MACE-MPA-0 (machine-learned potential) gives Cs3TaO8 (I-42m) an average volume per atom of 20 A^3/atom.